Computed values

[Meep, on r2SCAN with the gap of HSE06] spinel cadmium thioaluminate: efficiency of a flat lens's zone at 532 nm = 59 %
[Meep, on r2SCAN with the gap of HSE06] LiBaAlTe3 (Cmcm): efficiency of a flat lens's zone at 532 nm = 45 %
[Meep, on r2SCAN with the gap of HSE06] Tl2Ta3NbO11 (C222_1): efficiency of a flat lens's zone at 532 nm = 69 %
[Meep, on r2SCAN with the gap of HSE06] SrYTiN3 (C2/c): efficiency of a flat lens's zone at 532 nm = 68 %